Computed values

Crystal, Symmetry, System, Theory, Result
Ca2PtHgAs2, "Pmmn, #59", -, r²SCAN, cell volume per atom 23.1 Å³ per atom
Ti9In3O2(201) surface, "C2/m, #12", -, r²SCAN, E_surf 1.68 J m⁻²
Dy2PdGeO6, C2/c, -, r²SCAN, density 7.51 g/cm³; decomposition energy ΔEd (compound minus competing phases) 50 meV atom⁻¹
Cu2CdSiS4, I-42m, -, AFQMC on cohesion (against r2SCAN+rVV10), AFQMC correction to the cohesive energy -0.15 eV per atom
Ga7Al4As11, "P3m1, #156", -, HSE, calculated band-gap energy 1.61 eV
Zr4Mn7Be, P-3m1, "double counting: fixed, bands: r2scan, kelvin: 600", "r2SCAN+DMFT at 600 K with a fixed double counting, paramagnetic", "band gap of the paramagnetic state from DMFT 0.0 eV; DMFT long-time local moment along one axis in the paramagnetic state, maximum over sites 1.32 μB; largest DMFT instantaneous on-site magnetic moment (z component) 2.48 μB"
Ca3Nd3Cu3AlO12, "P4/nmm, #129", -, r²SCAN, density 6.03 g/cm³; decomposition energy ΔEd (compound minus competing phases) 34 meV atom⁻¹
AgCuSF6, "P1, #1", -, r2SCAN+rVV10, cell volume per atom 13.3 Å³ per atom